Calculations on ordered AlP0.5As0.25Sb0.25 [Cm] with GGA-PBE yield a length of lattice vector a of 13.48 Å, a length of lattice vector b of 4.056 Å, a unit-cell edge length c of 7.028 Å, a theoretical density of 3.218 g/cm³, a mean nearest-neighbor separation of 2.436 Å and a lattice parameter β (conventional cell) of 100.0 degrees.

With GGA-PBE, we obtain for a substitutional Hg impurity at the Li site in lithium zinc nitride [F-43m] (1 in 16) a length of lattice vector a of 5.002 Å, an average distance from the dopant site to its 4 nearest neighbors of 2.411 Å and a ΔV_atom/V_atom of 4.745 %.

Calculations on a substitutional Si impurity at the As site in zinc-blende gallium arsenide [F-43m] (1 in 16) with GGA-PBE yield a length of lattice vector a of 5.763 Å, an average distance from the dopant site to its 4 nearest neighbors of 2.424 Å and a ΔV_atom/V_atom of -0.246 %.

Calculations on a substitutional Sn impurity at the Bi site in LaBiO3 [R3c] (1 in 6) with GGA-PBEsol yield a length of lattice vector a of 6.202 Å, a unit-cell edge length c of 14.69 Å, an average distance from the dopant site to its 6 nearest neighbors of 2.275 Å and a ΔV_atom/V_atom of -1.952 %.